Mg8Sc15GaO32 (space group R-3m)
functional: r2SCAN0
ΔEf: -3.55 eV per atom

Hf5MoN6 (space group C2/m, monoclinic)
functional: DFT (PBEsol)
ΔEf: -1.63 eV per atom

Ba3InAs3 (space group Pnma, orthorhombic)
functional: r2SCAN+rVV10
ΔEf: -1.23 eV per atom

Y8Sc23RuO48 (space group P2, monoclinic)
functional: DFT (r2SCAN)
ΔEf: -3.73 eV per atom

YbF2 (space group Fm-3m), no spin
functional: PBE0
ΔEf: -3.93 eV per atom
measured: YbF2 (Fm-3m): formation enthalpy = -1184 kJ/mol (298 K)

Ti3Pd4 (space group Cmcm)
functional: DFT (r2SCAN)
ΔEf: -0.59 eV per atom

B20 NiSi (space group P213)
functional: DFT (PBEsol)
ΔEf: -0.50 eV per atom
measured: NiSi (Pnma): formation enthalpy = -21.41 kcal/mol (298 K)

LaIn2Bi (space group P4/mmm, tetragonal)
functional: DFT (PBEsol)
ΔEf: -0.57 eV per atom